{"formula": "C15 Co2Nb", "case": "lead dopant on a niobium site, 1 of 8 replaced", "xc": "DFT-HSE06", "density of states within about 0.4 eV of the Fermi energy [states/eV per atom]": 0.792}
{"formula": "Au2Pd7", "sg": "#162", "case": "neutral antisite palladium on the gold sublattice, 27 atoms/cell", "xc": "DFT-r2SCAN", "density of states within about 0.4 eV of the Fermi energy [states/eV per atom]": 1.458}